Calculated properties

| formula | symmetry | system | theory | E_surf [J/m²] |
|---|---|---|---|---|
| TaVO4 | I41md | (110) surface, ending in 2 O over TaV | r2SCAN+U | 1.34 |
| SbSeTe | C2/m | (201̄)-oriented surface, top layer SbSeTe, then SbSeTe | r2SCAN+rVV10 | 0.22 |
| Au₂La₅ | C2/c | (100)-oriented surface, top layer a half-occupied layer of La, then La and Au | r2SCAN meta-GGA | 0.90 |
| BeHgSe₂ | I4̄2d | (110)-oriented surface, top layer Se, then HgBe | r2SCAN meta-GGA | 0.33 |